Formula  Symmetry  System  Functional  DOS within ~0.4 eV of E_F [states/eV per atom]
tetragonal TiPt₆Ga  P4/mmm, #123  neutral gallium antisite on the platinum site (next to 2 Ga, 8 Pt and 2 Ti), 32-atom cell  rev-vdW-DF2  0.372
tetragonal La₂NiCu₃Si₄  P-4m2, #115  platinum-for-copper substitution (site 1 of 3), 1 in 9  optB88-vdW  0.364